{"formula": "Sn4ZrSe10", "sg": "P-3m1, #164", "xc": "PBE+D3(BJ)", "calculated band gap [eV]": 0.3}
{"formula": "HgSnCO", "sg": "R3m", "xc": "HSE", "calculated band gap [eV]": 0.3}
{"formula": "SnSe2", "case": "two-dimensional structure", "xc": "GGA-PBEsol", "calculated band gap [eV]": 0.7}
{"formula": "monoclinic K2SnCl6", "case": "+2.4% biaxial strain parallel to (010)", "xc": "GGA-PBE", "calculated band gap [eV]": 2.9}
{"formula": "InPO4", "sg": "P3121, #152", "case": "+1.5% shear, axes [1-100] and [11-20]", "observed": "unstrained InPO4 (orthorhombic, Cmcm): band gap = 4.5 eV", "xc": "GGA-PBEsol", "calculated band gap [eV]": 3.2}
{"formula": "MgZnO2", "sg": "P3m1, #156", "observed": "Mg0.5Zn0.5O (alloy): band gap = 4.5 eV (film)", "xc": "rev-vdW-DF2", "calculated band gap [eV]": 1.6}
{"formula": "WTe2", "case": "two-dimensional structure", "xc": "r²SCAN", "calculated band gap [eV]": 1.1}
{"formula": "ZnAu2SiS4", "case": "two-dimensional structure", "xc": "r²SCAN", "calculated band gap [eV]": 2.1}
{"formula": "W3MoO12", "sg": "Amm2, #38", "xc": "HSE06@PBE", "remark": "doubtful: the step to a band edge, which was taken from another method's bands, may not hold here", "calculated band gap [eV]": 1.9}
{"formula": "Hf2ZrMoN4", "sg": "P4mm, #99", "xc": "GGA-PBEsol", "calculated band gap [eV]": 0.0}
{"formula": "rock-salt YN", "sg": "Fm-3m", "observed": "band gap = 1.5 eV", "xc": "GW (G0W0@PBE)", "calculated band gap [eV]": 0.6}
{"formula": "SnSiO4", "sg": "P-3m1", "xc": "HSE", "calculated band gap [eV]": 3.3}